Within PET-OMat-S+D3(BJ) (machine-learned potential), Cd2ZnSTe2 (Imm2, no. 44) ((001) plane strained biaxially by -1%) is found to have a volume of 28.9 Å³/atom.